According to DFT-PBEsol, Hf3 Sn1 [Pm-3m] has a ΔE_f of -0.30 eV atom⁻¹.
According to GW (G₀W₀@PBE), ordered Ga0.6Al0.4As [I-4m2] (+3% uniaxial strain along [100]) (remark: doubtful: the k-mesh, or the interpolation on it, may be too coarse) has a calculated E_gap of 1.53 eV. When Ga0.6Al0.4As (alloy, F-43m) is measured, the band gap is 1.92 eV (film, 296 K, band-edge photoluminescence peak energy, composition by AES).
At the DFT-PBEsol level, Co1 Fe5 Ni3 Pt1 [P4mm] (+1.6% biaxial strain in the (001) plane, other dimensions held) shows a mean distance to the closest neighbouring atom of 2.500 Å, a shortest Fe nearest-neighbour distance of 2.449 Å and a first-shell Fe bond distance (max.) of 2.678 Å.
According to DFT-r2SCAN, In3Ga4NAs6 [R3m] has an atomic volume of 23.6 Å³/atom.